Calculated properties

When Zn4Ge4SiAs7 [#1] (intermediate pair) is calculated with DFT-r2SCAN, the minimum Si–Si separation is 5.590 angstrom.